Simulation summary

[r²SCAN+rVV10] Hf2BBi (P-6m2): magnetic moment = 0.00 μB/atom
[r²SCAN] Li4Si2H (Cmmm): magnetic moment = 0.00 μB/atom
[r²SCAN+rVV10] Ba2AuHgSb2 (No. 187): magnetic moment = 0.00 μB/atom
[r²SCAN+rVV10] AgAl4 (No. 194): magnetic moment = 0.00 μB/atom